1. C18H5 (space group P2/m), carriers: holes: hybrid DFT (HSE06) (remark: or more) largest eigenvalue of the HSE06 hole effective mass tensor 50 m0
2. F26H16K14Mg13Zn (space group P-42m), carriers: holes: hybrid DFT (HSE06) (remark: or more) largest eigenvalue of the HSE06 hole effective mass tensor 50 m0